DFT results

Compound & Space group & Method & Cell volume per atom [Å³/atom] \\
\hline
hexagonal La2Mg3N4 & P6_3/mmc, hexagonal & DFT-r2SCAN & 15 \\